At the optB88-vdW//rev-vdW-DF2 level, OCHCHCO(a) → OCCHCO(a) + H(a) on the Rh(100) facet (remark: the same calculation in rev-vdW-DF2 missed its lab check) shows an activation barrier from the adsorbed reactant of 0.74 eV and an energy of the transition state relative to the gas-phase reactant of -2.11 eV. According to r²SCAN+rVV10//rev-vdW-DF2, the reaction CH3OH* → CH2OH* + H* on Mo(110) precovered with 5.3 Cl per nm² (1.12 nm² cell) (remark: the same calculation in rev-vdW-DF2 missed its lab check on clean surfaces' barriers; the barrier may be too high, as the path starts above the reactants' lowest state) has an activation barrier from the adsorbed reactant of 1.01 eV and an energy of the transition state less that on the clean surface, both relative to the gas of 0.48 eV. At the RPBE//rev-vdW-DF2 level, adsorbed CHC → adsorbed C2 + adsorbed H on η2-CuAl(001) with Al/Cu termination, lattice axes labelled so that b < c < a shows an activation barrier from the adsorbed reactant of 1.13 eV. According to RPBE//rev-vdW-DF2, the reaction Ir(CH2CHCH2)3* → Ir(CH2CHCH2)2* + CH2CHCH2* on Ir(111) precovered with 3.7 CH3C per nm² (1.61 nm² cell) (remark: the reactant is unbound in this method, so this means little) has an activation barrier from the adsorbed reactant of 1.38 eV. According to RPBE//rev-vdW-DF2, the reaction Al(dmap)I2* → AlI2* + dmap* on Al-terminated Ni2Al3(10-11) (dmap: 1-dimethylamino-2-propoxide) (remark: the barrier may be far too high, as the path may not begin at the reactant's lowest pose; DFT didn't follow the whole path; further bonds break past the saddle) has an activation barrier from the adsorbed reactant of 0.48 eV and an energy of the transition state relative to the gas-phase reactant of 0.02 eV. At the optB88-vdW//rev-vdW-DF2 level, the reaction Ru(tmm)(CO)3* → Ru(tmm)(CO)2* + CO* on Ru(10-15) precovered with 2.4 tmm per nm² (1.69 nm² cell, tmm: trimethylenemethane) (remark: the same calculation in rev-vdW-DF2 missed its lab check on clean surfaces' barriers; a ligand is bound by another atom than usual) shows an activation barrier from the adsorbed reactant of 0.00 eV. At the rev-vdW-DF2 level, the reaction CHCHCHCHCH* → CHCHCH* + C2H2* on Co/Si-terminated CoSi2(110) (remark: this method missed its lab check) shows an activation barrier from the adsorbed reactant of 0.89 eV. According to r²SCAN+rVV10//rev-vdW-DF2, *CHC(O)CHCC → *CHCCHCC + *O on the Al/Ru-terminated RuAl(110) facet (remark: the same calculation in rev-vdW-DF2 missed its lab check; the slab's lower magnetic state isn't used) has an activation barrier from the adsorbed reactant of 0.82 eV. According to RPBE//rev-vdW-DF2, the reaction Cu(P(CH3)3)(Cp)* → Cu(cyclo[CCHCHCHCH])(P(CH3)3)* + H* on Al-terminated θ-CuAl2(001) precovered with 6.6 CH3 per nm² (supercell area of 1.83 nm²) (remark: the surface itself rearranges; the layer rearranges into a higher form than its reference, and a lower one may exist; the reactant is unbound in this method, so this means little) has an activation barrier from the adsorbed reactant of 2.67 eV.